Within one-shot HSE06 on r2SCAN+rVV10 orbitals and geometries, a slab model of the orthorhombic Pbcn HfO2 (111) surface (free-standing, 5 cation layers) (indexing cell 4.9 Å × 5.7 Å × 5.2 Å, H2O uptake of 4 per 48 Å² per side) (remark: the same calculation in r2SCAN+rVV10 missed its lab check; the bare film is only metastable) is found to have an energy change from the bare film (per H2O taken up, negative if favorable) of -1.196 eV. V_Ge near the interface of a pseudomorphic Ge film on Si(001) (d = 2.2 Å into Ge from interface 1, 4 bonded Ge neighbours) was studied in HSE06 (remark: one site in one model), where its net spin moment (charge state -2) equals 0.00 μB and its shortest distance across the vacancy, Ge-Ge (charge state -2) equals 2.74 Å. Within B2GP-PLYP-D3(BJ)//ωB97X-D3(BJ), Cl⁻ formation from gaseous NbCl5(C2H4) by electron-induced ion-pair dissociation, leaving NbCl4(C2H4)⁺ (remark: not checked against measurements) is found to have a thermochemical threshold energy at 0 K of 6.92 eV. Within transition-state theory on HSE06-D3(BJ)//r2SCAN+rVV10, the reaction O-WCl4* + ZnEt2 → O-WEtCl3* + ZnEtCl (ligand swap with a co-reactant; following O-H* + WCl5 → O-WCl4* + HCl; the grafted W is bonded to one O and one OH of the surface) on α-cristobalite SiO2(101) surface with a single-silanol density of 4.9 nm⁻² (cell cross-section 1.63 nm² parallel to the surface) (remark: not checked against measurements) is found to have a log10 of the rate constant of crossing the barrier in s⁻¹ (from the adsorbed state, 100 °C) of 11.4, a log10 of the rate constant of crossing the barrier in s⁻¹ (from the adsorbed state, 200 °C) of 11.8, a log10 of the rate constant of crossing the barrier in s⁻¹ (from the adsorbed state, 300 °C) of 12.0 and a log10 of the rate constant of crossing the barrier in s⁻¹ (from the adsorbed state, 400 °C) of 12.2. Within PBEsol ΔSCF on r2SCAN+rVV10 geometries, a Si atom (bonded to H and 3 C) of intact adsorbed SiHMe3 on F-terminated amorphous Al2O3 (7.2 F nm⁻²) (at a coverage of 0.90/nm²) (remark: not checked against measurements; one small patch, and a learned potential made the glass; the surface is metastable, as it has a lower form) is found to have a core-level Si 2p3/2 binding-energy shift (relative to Si bonded to H and 3 C in gaseous SiHMe3) of 0.94 eV. A Si atom (in C4H12NSi; bonded to 2 H and N, and to Si of the surface) of reacted SiH2(NEt2)2 (split into C4H12NSi (on Si) and C4H10N (on Si)) on pristine p(2×2)-reconstructed Si(100) with buckled dimers (at a coverage of 0.42/nm²) was studied in r2SCAN ΔSCF on r2SCAN+rVV10 geometries (remark: not checked against measurements; other products may be lower), where its core-level Si 2p3/2 binding-energy shift (relative to Si bonded to 2 H and 2 N in gaseous SiH2(NEt2)2) equals 0.04 eV, its initial-state part of the Si 2p3/2 shift (relative to Si bonded to 2 H and 2 N in gaseous SiH2(NEt2)2) equals 2.18 eV and its final-state (screening) part of the Si 2p3/2 shift (relative to Si bonded to 2 H and 2 N in gaseous SiH2(NEt2)2) equals -2.14 eV. the gas-phase silylation reaction Pt(CH3)2(CO)2 + Si2H6 → Pt(SiH3)(CH3)(CO)2 + SiH3CH3 was studied in ωB97M-V//ωB97X-D3(BJ) (remark: not checked against measurements), where its reaction enthalpy at 298 K equals -93.1 kJ/mol, its Gibbs energy of reaction at 100 °C and 1 bar equals -91.4 kJ/mol, its Gibbs energy of reaction at 200 °C and 1 bar equals -90.8 kJ/mol, its Gibbs energy of reaction at 300 °C and 1 bar equals -90.1 kJ/mol and its Gibbs energy of reaction at 400 °C and 1 bar equals -89.3 kJ/mol. Within HSE06, interstitial O near the interface of SiO2 on 4H-SiC(11-20) (0.6 Å into the amorphous SiO2 from interface 1, bonded to 2 Si at charge +2, bonded to 2 Si at charge -2) (remark: one site in one model; its rebonding leaves an atom further out short of a bond; the defect moves or rebonds away from this site; its depth differs with its charge; this method missed its lab check) is found to have an effective correlation energy U (charge 0) of 2.05 eV. the OH–H bond-breaking step H2O* → OH* + H* on Al-terminated D023-ZrAl3(110) was studied in RPBE//rev-vdW-DF2, where its activation barrier from the adsorbed reactant equals 0.46 eV and its energy of the transition state relative to the gas-phase reactant equals 0.16 eV. the aqueous cleavage of the Si-O bond of Si(OH)2-O in the ring Si(OH)2O(SiH2O) (a cluster model of strained SiO2) by water (3 further explicit waters, in pure water, associative path) was studied in ωB97M-V/C-PCM//B3LYP-D4 (remark: this method missed its lab check; no saddle was found, so a constrained structure stands in for it), where its Gibbs energy of the third transition state relative to the separated reactants (Si-O breaks, 25 °C) equals 43.0 kJ/mol. Within LC-ωPBE-D3(BJ)/SMD//B3LYP-D4, aqueous-phase Si-N cleavage by HF + AcOH in SiF3-N(SiH3)2 (SiN cluster model) (3 more waters included explicitly, 1 mol dm⁻³ etchant with its components already associated, proceeds associatively) (remark: this method missed its lab check; another of the molecules may react from a side branch more easily; ωB97M-V's Si-N barriers are far below those from measured etch rates) is found to have a Gibbs energy barrier at 25 °C (largest rise from the reactants or any minimum reached first) of 30.0 kJ/mol and a log10 of the Eyring rate per bond in s⁻¹ (25 °C, 1 mol/L of preassociated etchant) of 7.5. An O atom (neighbours Ga at 1.93 Å (which has 4 O), Zn at 2.02 Å (4 O), Zn at 2.02 Å (4 O), In at 2.11 Å (4 O); 3.98 Å from the defect) at an O vacancy (charge 0; the missing O was bonded to 1 In, 2 Ga and 1 Zn; nearest metals In at 1.6 Å, Ga at 2.0 Å, Zn at 2.1 Å, Ga at 2.2 Å and Zn at 3.6 Å) in a-InGaZnO (In:Ga:Zn = 1:3:2) (broadened by 1 eV, energy scale aligned to the experimental peak of ZnO) was studied in r2SCAN with half a core hole (remark: not checked against measurements; a learned potential made the glass), where its peak cross-section of the O K-edge absorption (1st of 3 peaks) equals 1.18 Mb, its peak cross-section of the O K-edge absorption (2nd of 3 peaks) equals 0.96 Mb and its peak cross-section of the O K-edge absorption (3rd of 3 peaks) equals 0.68 Mb.